compound & space group & system & theory & remark & result & measured \\
\hline
ordered CdS0.5Se0.5 & P-6m2, hexagonal & under biaxial strain of +1.2% in the (0001) plane & r2SCAN & - & lowest zone-center optical phonon frequency (negative if imaginary) 52.98 1/cm & - \\
Ge2PbSi2 & R3m, rhombohedral & pressure: 1 GPa & rev-vdW-DF2 & - & density of states N(E) averaged over approximately EF ± 0.2 eV 0.084 states/eV per atom & - \\
ordered Pt5TlAs0.5P0.5 & Pmmm, orthorhombic & uniaxial [100] strain of -1.6% & revPBE & - & density of states N(E) averaged over approximately EF ± 0.4 eV 0.245 states/eV per atom & - \\
ordered MoS0.25Se0.25Te1.5 & Pm, monoclinic & uniaxial [010] strain of +0.5% & r²SCAN+D3(BJ) & - & CBM effective mass 0.79 m0 & - \\
Ga3AlO6 & R3 & -3% biaxial strain in the (0001) plane & PBE & - & ε⊥ (normal to the (0001) plane) 2.029 % & - \\
PbVNAs & P3m1 & - & LDA & - & calculated band gap 0.00 eV & - \\
Lu2NiO6V & P2_1/c, monoclinic & - & PBE+U & - & formation energy per atom -3.07 eV/atom & - \\
NbRu2Si2Zr & Pm, monoclinic & pressure: 4 GPa & r2SCAN & - & density of states N(E) averaged over approximately EF ± 0.4 eV 0.562 states/eV per atom & - \\
potassium iodide & P6_3/mmc, hexagonal & - & WC & - & calculated minimum vertical band gap 3.701 eV & KI (Fm-3m): band gap = 6.3 eV \\
cubic Laves phase Al2Ca & - & - & WC & doubtful & density of states N(E) averaged over approximately EF ± 0.2 eV 0.510 states/eV per atom & - \\
Lu6GaAlC2 & P4/mmm & - & r2SCAN & - & calculated band gap 0.00 eV & - \\
ordered W0.5Mo0.5Se2 & - & isolated sheet & PBEsol & - & calculated minimum vertical band gap 1.554 eV & - \\
MgO6Zn5 & P3m1, trigonal & under biaxial strain of +2% in the (0001) plane & HSE06@PBE & - & calculated minimum vertical band gap 2.797 eV & - \\
indium monoselenide & - & isolated sheet & LDA & doubtful & hole effective mass mh* harmonically averaged over directions 3.577 m0 & - \\
NaCl-type cadmium selenide & - & - & PBE & - & bulk modulus B 61 GPa & bulk modulus = 74 GPa (6-coordinate, high-pressure phase) \\
ordered Sn0.75Ge0.25O2 & I-42m, tetragonal & under biaxial strain of -1.2% in the (001) plane & PBEsol & - & ε⊥ (normal to the (001) plane) 1.249 % & - \\
C2PbSi2Sn & Imm2, orthorhombic & - & PBE & - & density of states N(E) averaged over approximately EF ± 0.2 eV 0.191 states/eV per atom & - \\
Ba2Cu3O8Y & P4/mmm, tetragonal & under biaxial strain of +1% in the (001) plane & PET-OMat-S (machine-learned potential) & - & energy difference ΔE with respect to the unstrained lattice 2.235 meV per atom; average in-plane stress (tensile positive) 2.765 GPa & - \\
ordered In0.25Ga0.25Al0.5P & Cm, monoclinic & - & PBE+D3(BJ) & doubtful: it includes the strain energy of another functional's geometry & formation energy per atom -0.43 eV/atom & - \\
AlB3Ga2N6 & Amm2, orthorhombic & pressure: 1.5 GPa & PBE+D3(BJ) & - & longest Al–neighbour distance in the first coordination sphere 1.717 Å; volume strain εV -4.347 % & - \\
CoNiRu & Imm2 & on the lattice of CoNiCu & PBE & - & density of states N(E) averaged over approximately EF ± 0.2 eV 1.178 states/eV per atom; average Fermi velocity 2.679 10⁵ m/s & - \\
PtS8SnZr2 & C2/m, monoclinic & +2.4% (100) biaxial strain, out-of-plane dimension fixed & PBE & - & average nearest-neighbor distance 2.498 Å; shortest center-to-vertex distance in the Sn coordination polyhedron 2.598 Å; longest Sn–neighbour distance in the first coordination sphere 2.697 Å & - \\
Bi2Ge2Te5 & Cm, monoclinic & - & PBE & - & calculated band gap 0.27 eV & - \\
ordered CoSn0.5Si0.5 & Imm2, orthorhombic & under biaxial strain of -3% in the (100) plane & PBEsol & - & density of states N(E) averaged over approximately EF ± 0.4 eV 0.648 states/eV per atom & - \\